atomic N adsorbed on clean Ag(111), coverage 0.87 per nm²
functional: rev-vdW-DF2
shortest bond from adsorbate N to surface Ag: 2.07 Å